compound & space group & system & functional & remark & result \\
\hline
gaseous SnMe3(NH2) & - & name: amidotrimethyltin & B2GP-PLYP-D3(BJ)//ωB97X-D3(BJ) & not checked against measurements & ionisation energy (vertical) 8.85 eV; adiabatic ionisation energy 8.13 eV \\
gaseous RhCp(C2Me2)(CO) & - & name: (2-butyne)(carbonyl)(cyclopentadienyl)rhodium & ωB97M-V//ωB97X-D3(BJ) & - & weight of C-centered 2p orbitals in the vertical-ionization hole orbital 64 %; weight of Rh-centered 4d orbitals in the vertical-ionization hole orbital 26 %; weight of O-centered 2p orbitals in the vertical-ionization hole orbital 6 %; RMS radius of the orbital vacated by vertical ionization 2.2 Å \\
hydroxylated α-cristobalite SiO2(101) (single silanols, 4.9 OH/nm²) & - & surface O atom (bonded to H and Si, and to Sn of the adsorbate; 0.1 Å above the adsorbate-free surface's top heavy atom) beside intact adsorbed Sn(OMe)4, at a coverage of 0.61/nm² & r²SCAN ΔSCF on r²SCAN+rVV10 geometries & its lab check passed, but had no case like this & EB(O 1s) (adsorbate-free surface E_vac = 0, calibrated to one experimental line) 539.50 eV; XPS chemical shift of O 1s from the substrate component 1.52 eV; O 1s BE shift from the substrate line (initial-state part only) 1.36 eV; final-state (screening) contribution to the O 1s binding energy shift from the substrate line 0.16 eV \\
low-density a-InGaZnO4 (ρ = 5.24 g/cm³) & - & O atom (bonded to 2 Ga and 1 Zn; 3.48 Å from the defect) at interstitial H (charge +1; as a hydroxyl; nearest metals Ga at 2.4 Å, Zn at 2.5 Å, Ga at 2.7 Å, Ga at 3.4 Å and Zn at 3.5 Å) & r²SCAN & such values missed their lab check; a learned potential made the glass & C_Q (e²qQ/h) of ¹⁷O 5.66 MHz; EFG asymmetry parameter η 0.33 \\
lone lead atom on a free-standing one-layer 1H-WSe2 membrane with one missing Se atom in the top face & - & - & HSE06+rVV10 on r²SCAN+rVV10 geometries & not checked against measurements & activation energy for passing through the sheet from above, starting from the landing site 7.15 eV; Eb(bottom→top) through the sheet, referenced to the landing site 4.71 eV \\
loss of CO from gas-phase Ru(CO)2(PH3)⁺ to form Ru(CO)(PH3)⁺ & - & - & ωB97M-V//ωB97X-D3(BJ) & not checked against measurements; unsure, as CCSD(T) disagrees & ΔE_diss(0 K) 1.58 eV \\
third transition state in the aqueous cleavage of the W-O bond of WO2(OH)-OWO2OH (a cluster model of WO3) by H2O2 (keeping its O-O bond) & - & 3 further explicit waters, etchant at 1 mol/L, a path on which the metal first binds the new group; at this point: W-O breaks & ωB97M-V/SMD//B3LYP-D4 & - & IAO atomic charge at the W centre 2.11 e; intrinsic atomic orbital (IAO) charge of the departing oxygen -0.81 e \\
N migration toward the Al/Sc-terminated (111) face of Al3Sc from just beneath it & - & nitrogen at 1.1 atoms per nm², moving from its lowest energy minimum at depths of 2.15 to 4.3 Å to its lowest at depths up to 2.15 Å & RPBE on rescaled rev-vdW-DF2 geometries & not checked against measurements & effective barrier for the overall process, ZPE not included 0.98 eV \\
Mo(110), with half a layer of O in threefold hollows (2×1) & - & C atom (bonded to O and Mo; one of 5 alike) of intact adsorbed Mo(CO)6, coverage 0.89 per nm² & PBEsol ΔSCF on r²SCAN+rVV10 geometries & its lab check passed, but had no case like this; at best metastable, as a reacted form is lower & C 1s core-electron binding energy (CEBE) from EF on a scale anchored to one measured line 286.18 eV \\
beta-Si3N4 & - & rhenium on the silicon site & HSE06 & a charge may not be stable; a further charge may be stable; the carriers may be the host's own & q_min (lowest stable charge state) -5 e \\
formation of the F⁺ fragment ion from gaseous OsF3⁺ by neutral loss of OsF2 & - & - & ωB97M-V//ωB97X-D3(BJ) & not checked against measurements & ΔE_diss(0 K) 11.49 eV \\
polar o-phase (Pca21) Hf0.5Zr0.5O2 (011) film with 8 layers of metal ions and vacuum on both sides & - & P ∥ c, alt. Hf/Zr planes, F⁻ ads. on (+) face, O swapped for F on (−) face, 1 each per 37 Å² & HSE06 on r²SCAN+rVV10 geometries & not checked against measurements & surface energy per unit area (mean of both faces, relative to the crystal and free HF and H2O at 0 K) 0.85 J/m²; relative energy ΔE with the bulk m-phase (P21/c) and isolated HF and H2O at 0 K as reference states 316.2 meV per cation; parent-crystal ΔE vs. bulk monoclinic (P21/c) 66.5 meV per cation; vacuum level (VL) offset of the +P face with respect to the −P face 2.20 eV \\
freestanding (100)-oriented brookite (Pbca) TiO2 film 6 cation layers thick & - & both surfaces with 1 × (2 Cl in place of one O) per 28 Å² cell each, indexed to a 9.2 Å × 5.4 Å × 5.1 Å cell & HSE06 on r²SCAN+rVV10 geometries & not checked against measurements; the k-mesh can miss a band edge & E_vac − E_CBM(bulk) averaged over both faces 5.51 eV \\
extra gallium atom in organosilicate glass (SiCOH) with one methyl group per three Si & - & total charge +1, sample mean over the set of cells & r²SCAN & the glass is a bond-switching model & Bader charge of Ga in the initial state of the migration 0.85 e; total magnetic moment in the initial state of migration 0 μ_B; shortest interatomic distance to Ga in the initial state of migration 2.28 Å; distortion energy of the amorphous matrix in the initial state of migration 0.45 eV \\
one antimony atom on an unsupported 1T-phase TiS2 monolayer with one sulfur vacancy on the upper side & - & - & HSE06+rVV10 on r²SCAN+rVV10 geometries & the same calculation in r2SCAN+rVV10 missed its lab check & maximum binding energy over all sites, relative to the free atom (positive = bound) 2.28 eV; saddle-point energy for passing through, measured from the free-atom limit 0.69 eV; most favorable site energy, adatom on the perfect sheet as reference -1.00 eV; ΔETS for passing through the sheet (ref. adatom on pristine sheet) 1.97 eV \\
interstitial Cu at the Σ5 (210)[001] symmetric tilt grain boundary in diamond-cubic Si & - & most stable site, charge 0, one solute atom per 0.99 nm² & r²SCAN & - & minimum Cu-Si distance from the solute 2.50 Å; atoms-in-molecules (AIM) charge of the Cu solute atom 0.11 e; Voronoi cell volume of the Cu solute 17.8 Å^3 \\
aqueous [Ru(C2H7O7P2)(H2O)5]²⁺ ion & - & octahedral, doublet, ligand bound by 1 phosphoryl O, protonated at alcohol O and phosphoryl O ×3; ligand, in any protonation state: 1-hydroxyethane-1,1-diphosphonate & ωB97M-V/SMD//B3LYP-D4 with no outer waters & - & HOMO energy -10.048 eV; energy of the lowest unoccupied molecular orbital (which may be diffuse) -1.365 eV; implicit solvation energy -882.2 kJ/mol; molecular dipole moment referenced to the center of mass 12.51 D \\
cyclo[C(CH2CH3)CH2CH2CH2CH2] adsorbed on Al-terminated RuAl(100) & - & - & rev-vdW-DF2 & this method missed its lab check & formation energy relative to CH4(g) and H2(g) 4.51 eV \\
hafnium rhodium germanide (HfRhGe) & P-62m & r2SCAN lattice parameters and atomic positions & r²SCAN + SOC + Boltzmann transport with a constant mean free path & the same calculation in r2SCAN missed its lab check & apparent carrier concentration from the magnitude of the mean Hall coefficient at 295 K 1.64 ×10²² cm⁻³; Hall mobility per nm of mean free path at 295 K 1.96 cm²/(V s) \\
WOCl3 & P4_2/mnm & - & RPBE//rev-vdW-DF2 & not checked against measurements; has imaginary modes & harmonic-phonon ΔHf at 298 K relative to W(s), O2(g) at 1 bar and Cl2(g) at 1 bar -1.134 eV atom⁻¹ \\
hexafluorobutadiene adsorbed on fluorinated wurtzite ZnO(10-10), with 11.9 F per nm² & - & coverage 0.75 per nm², intact & r²SCAN+rVV10 & not checked against measurements; the surface is metastable, as it has a lower form; a bond of the surface opens & adsorption energy (negative if bound) -0.97 eV \\
Ta & Im-3m & suspended (111)-oriented film, 0.48 nm in thickness,, thickness of 5 atomic planes & r²SCAN & this method missed its lab check on elements' work functions; magnetic here, unlike the bulk, perhaps spuriously & work function 3.67 eV \\
amorphous HfO2 with a surface OH density of 6.7 nm⁻² & - & surface Hf atom (bonded to 6 O, and to F of the adsorbate; 3.1 Å below the adsorbate-free surface's top heavy atom) beside intact adsorbed SiF4, at a coverage of 0.84/nm² & HSE06 ΔSCF on r²SCAN+rVV10 geometries & its lab check passed, but had no case like this; one small patch, and a learned potential made the glass; its calibration, in a metal, may not carry over; less sure for a transition metal in a compound & EB(Hf 4f7/2) (adsorbate-free surface E_vac = 0, calibrated to one experimental line) 21.27 eV \\
amorphous indium gallium zinc oxide with an atomic ratio of In:Ga:Zn = 1:1:4 & - & O atom (neighbours Zn at 1.96 Å (which has 4 O), In at 2.07 Å (5 O), In at 2.08 Å (5 O)), pristine, quenched model 4, 1 eV broadening, energies calibrated against the measured ZnO peak & r²SCAN with half a core hole & not checked against measurements; a learned potential made the glass & absolute height of the 1st of 4 peaks in the oxygen K-edge absorption spectrum 1.11 Mb; σ_peak (O K-edge, 2nd of 4 peaks) 0.68 Mb; maximum cross-section of the 3rd of 4 peaks in the O K-edge absorption spectrum 0.48 Mb; O K-edge XAS peak cross-section (peak 4 of 4) 0.38 Mb \\
CsCl-type CaPd & Pm-3m & r2SCAN structure & PBEsol + Boltzmann transport with a constant mean free path & the same calculation in r2SCAN missed its lab check & apparent carrier concentration from the magnitude of the mean Hall coefficient at 295 K 5.44 ×10²² cm⁻³; Hall mobility per nm of mean free path at 295 K 0.693 cm²/(V s) \\
amorphous Al2O3 with 7.2 OH per nm² & - & reaction [C2H3O2]* + HfCl4 → Cl* + [C2H3O2]HfCl3* at a full inhibitor layer of acetic acid (bound by AcOH + OH* → C2H3O2* + H2O; 5.4 per nm²), 1.11 nm² cell & r²SCAN+rVV10 & not checked against measurements; one patch of a glass that a learned potential made; the reference layer relaxed to a lower form; the slab has a lower form & ETS − E(separated reactants) 0.20 eV; activation energy from the adsorbed state 2.08 eV; reaction energy with the products still adsorbed, referenced to the separated reactants 0.19 eV \\
Rh (fcc) sigma-7 (321)[-111] symmetric tilt grain boundary with Co solute & - & Rh substitutional site, 2.4 Å off the boundary plane, 1 solute/0.81 nm² & r²SCAN & this method missed its lab check & solute binding energy relative to a substitutional site in bulk Rh, negative if bound -0.03 eV \\
gas-phase dissociation Mo(iPr)F5⁺ (in loosely held pieces) → Mo(iPr)F4⁺ (as loosely held pieces) + F & - & - & ωB97M-V//ωB97X-D3(BJ) & not checked against measurements; a ground state's spin is unsure; DFT may falsely share the charge between the ion's pieces & ΔE_diss(0 K) 4.05 eV \\
wurtzite AlN co-doped with Mg (8.33% of cation sites) and Si (8.33% of cation sites) & - & σ = 0, monodomain, single SQS configuration, Al40Mg4Si4N48 & r²SCAN & not checked against measurements & elastic stiffness constant C11 390 GPa; elastic stiffness constant C12 133 GPa; elastic stiffness constant C13 104 GPa; elastic stiffness constant C33 362 GPa; elastic stiffness constant C44 118 GPa \\
Ru & P6_3/mmc & γ-line for a rigid shift of 1/3[-1-123] on the (11-22) plane & LDA on r²SCAN geometries & not checked against measurements & unstable stacking energy, atoms relaxed laterally as well as along the fault normal 2433 mJ/m² \\
GaF3(01-12) with one added GaF3 unit & - & reaction Ga(hfac)2* + F* + Hhfac(g) → Ga(hfac)3* + HF(g) at the added Ga atom (originally bonded to 6 F), 2.01 nm² cell & HSE06-D3(BJ)//r²SCAN+rVV10 & not checked against measurements; a state may be metastable & ligand-uptake reaction energy 0.52 eV \\
tantalum nitride (TaN) & P-6m2 & WC prototype, fully relaxed shear in the (11-22)[-1-123] slip system & r²SCAN & - & interatomic distance of the most elongated Ta-N neighbor pair at 0% applied shear strain 2.226 Å; interatomic distance of the most elongated Ta-N neighbor pair at 1.4% applied shear strain 2.232 Å; interatomic distance of the most elongated Ta-N neighbor pair at 3.5% applied shear strain 2.243 Å; interatomic distance of the most elongated Ta-N neighbor pair at 7% applied shear strain 2.261 Å; interatomic distance of the most elongated Ta-N neighbor pair at 10.5% applied shear strain 2.282 Å; interatomic distance of the most elongated Ta-N neighbor pair at 14% applied shear strain 2.305 Å \\